Simulation summary

Q: What does rSCAN give for the RuAsTe (001) surface in P21/c (14.7 Å film) (remark: doubtful: it includes the strain energy of another functional's geometry)?
A: The surface formation energy is 1.10 J/m2.

Q: What does HSE06 hybrid DFT give for the (001) surface of YbAuIn2 in Cmcm (3.8 Å film) (remark: doubtful: it includes the strain energy of another functional's geometry)?
A: The surface formation energy is 0.93 J/m2.

Q: What does PET-OMAD-S (machine-learned potential) give for the (001) surface of HfTa6Mo2 in C2/m (9.4 Å film)?
A: The surface formation energy is 2.77 J/m2.

Q: What does HSE06 hybrid DFT give for the (100) surface of Ag7Cu2 in P-1 (14.4 Å film) (remark: doubtful: it includes the strain energy of another functional's geometry)?
A: The surface formation energy is 1.00 J/m2.